{"formula": "RuCp adsorbed on Ru/Si-terminated CsCl-type RuSi(110)", "xc": "rev-vdW-DF2", "shortest adsorbate-to-substrate Ru–Si bond distance [Å]": 2.38, "shortest ruthenium-ruthenium bond from adsorbate to surface [Å]": 2.49, "r_max(Ru–C), adsorbate-internal bonds [Å]": 2.28, "d_max(C-C) within the adsorbate [Å]": 1.44}